WC gives ScIrO4 (P21/c) a calculated band gap of 0.00 eV.
HSE06 hybrid DFT gives monoclinic CaH2PbO2Br2 (Cm) a calculated band gap of 4.24 eV.